| compound | system | method | bond length from Ce to the ligand's phenolic O [Å] | bond length from Ce to the ligand's carbonyl O [Å] | shortest bond length from Ce to water [Å] | longest bond length from Ce to water [Å] |
|---|---|---|---|---|---|---|
| [Ce(C6H5O3)(H2O)6]²⁺(aq) | dodecahedral, doublet, ligand bound by 1 carbonyl O and 1 phenolic O; ligand, in any protonation state: maltolate | B3LYP-D4/C-PCM with no outer waters | 2.355 | 2.487 | 2.580 | 2.644 |